| crystal | symmetry | system | method | remark | result | experimental value |
|---|---|---|---|---|---|---|
| ordered CdS0.6Se0.4 (010) | Cm | 8.4 Å thick film | DFT-r2SCAN | - | electron affinity 4.2 eV | - |
| V5W2Cr | I4/mmm | - | MACE-MPA-0 (machine-learned potential) | - | elastic constant C44 40.38 GPa; Poisson's ratio (Hill average) 0.388; longitudinal speed of sound in a polycrystal 5.730 km/s; transverse speed of sound in a polycrystal 2.449 km/s; elastic Debye temperature 342.8 K | - |
| WSSe | Pmma | neutral Se interstitial, 24-atom cell, from the pure elements | rVV10 | doubtful: the cells may differ in a second way, such as a distortion that only some of them made, so their differences needn't come from the stated change | defect formation energy 3.0 eV | - |
| Th3P4-type Np3As4 | I-43d | - | HSEsol | - | density of states within about 0.4 eV of the Fermi level 0.201 states/eV per atom; spin polarisation near the Fermi level 51.93 %; largest spin moment on one atom 3.020 μB | ordered moment 1.7 μB (for Np, 0 K, Mössbauer spectroscopy) |
| BaBiS2F | P4/nmm | - | r2SCAN+SOC | - | calculated smallest direct gap 0.643 eV | - |
| Sr2SnPbH12 | R-3 | - | RPA@r2SCAN | - | energy of formation 0.1 eV per atom | - |
| Bi2Pd (110) | Fm-3m | 9.5 Å thick film | DFT-r2SCAN | - | mean distance to the nearest neighbour 2.834 Å; distance between the film's outermost nuclei 7.245 Å; shortest distance between two atoms 2.772 Å | - |
| MnCo7 | P4/mmm | neutral Co vacancy (site 4 of 4), Co-rich environment, 32 atoms per supercell | PET-OMat-S (machine-learned potential) | - | defect formation energy 1.7 eV | - |
| CdHgS2 | - | (100) film, about 10 Å thick ({110} on the underlying cubic axes) | DFT (LDA) | - | calculated smallest direct gap 0.873 eV | - |
| Ti2In2N | R-3m | (10-11) surface, 8.1 Å film | DFT (LDA) | - | work function 3.3 eV | - |
| Nb2Fe | I4/mcm | - | PET-OMat-S (machine-learned potential) | without LO-TO splitting | top optical phonon 268 cm⁻¹ | - |
| Sr2MgS3 (10-10) | P-3m1 | 10.5 Å thick film | DFT-HSE06 | - | mean distance to the nearest neighbour 2.665 Å; distance between the film's outermost nuclei 9.404 Å; shortest distance between two atoms 2.418 Å | - |
| Mg2Ru2Sn | - | thin film exposing the (100) face, thickness ≈ 10 Å, indices referred to the ordered cell, Zn substituted for the outermost Mg | HISS | doubtful: the cells may be in different spin or electronic states, so their differences needn't come from the stated change | density of states within about 0.2 eV of the Fermi level 0.240 states/eV per atom | - |
| VW7 | P4/mmm | neutral H interstitial, V-rich environment, 32 atoms per supercell | DFT-PBEsol | - | defect formation energy 0.4 eV | - |
| ordered Fe3Ga0.5Al0.5 | P4/mmm | Al-site Ge, site fraction 1/4 | DFT-r2SCAN | - | density of states within about 0.4 eV of the Fermi level 0.442 states/eV per atom; spin polarisation near the Fermi level -35.89 %; net spin moment of the cell 57.91 μB; largest spin moment on one atom 2.593 μB | - |
| NiCo2O4 | Imma | Mn substituting for Co (6-fold site), 1 in 8 | DFT-PBEsol | doubtful | substitution energy -1.4 eV | - |
| Nb3CN2 (010) | P2_1 | 15.6 Å thick film | DFT-r2SCAN | - | work function 3.5 eV | - |
| strontium stannate | Imma | Sr-site Ba, doped with 25% barium | DFT-r2SCAN | - | median energy of the optical transitions 9.425 eV | - |
| IrNiGe2 | Pmc21 | (010) surface, 11.9 Å film | DFT-r2SCAN | - | density of states within about 0.2 eV of the Fermi level 0.316 states/eV per atom | - |
| Mo3SnS4Se4 | P3m1 | - | DFT (LDA) | - | density of states within about 0.4 eV of the Fermi level 0.168 states/eV per atom | - |
| Sn5Ge3Si4 | Pm | - | DFT-PBEsol | - | density of states within about 0.4 eV of the Fermi level 0.127 states/eV per atom | - |
| MoSSe | Pnnm | - | r2SCAN+D3(BJ) | - | energy of formation -0.9 eV per atom | - |
| SnTiO3 (010) | P2_1/m | 5.6 Å thick film | PBEsol+U | - | ionization potential 5.3 eV | - |
| CoAuCu4Sn6 | P-3m1 | - | MACE-MPA-0 (machine-learned potential) | - | lowest optical phonon at the zone centre (negative if imaginary) 37.71 cm⁻¹ | - |
| Ti6GaC | R-3 | - | DFT-PBEsol | - | lowest optical phonon at the zone centre (negative if imaginary) 103.5 cm⁻¹ | - |
| barium disilicide (001) | P4_332 | 11.7 Å thick film | DFT-HSE06 | - | ionization potential 3.0 eV | - |
| CoNi5 | Cmmm | (010) surface, 10.4 Å film | EAM (force field) | - | surface energy 2.3 J/m² | - |
| EuRh2Ge2 (100) | I4/mmm | 6.2 Å thick film | HSEsol | - | calculated band gap 0.0 eV | - |
| elpasolite Rb2NaCuF6 | - | - | optB86b-vdW | - | largest spin moment on one atom 1.074 μB | - |
| Fe2Nb2O7 | C2/m | (010) surface, 8.1 Å film | DFT-HSE06 | - | calculated band gap 2.9 eV | - |
| ScHfCu (100) | P4/nmm | 7.8 Å thick film | DFT-PBEsol | - | work function 3.5 eV | - |
| ordered In0.2Ga0.8As0.2Sb0.8 | R3m | neutral As-on-Sb antisite (site 4 of 4), supercell of 30 atoms | DFT-PBEsol | - | density of states within about 0.4 eV of the Fermi level 0.067 states/eV per atom | - |